Calculated properties

NiGe3 [#166] by r²SCAN → enthalpy of formation -0.07 eV atom⁻¹
Zr2Ta6O19 [#193] by r2SCAN+rVV10 → enthalpy of formation -3.25 eV atom⁻¹
PrZn3GaN4 [P21/m], no spin by r²SCAN → enthalpy of formation -0.47 eV atom⁻¹
SrLaCuN2 [#129] by r²SCAN → enthalpy of formation -0.94 eV atom⁻¹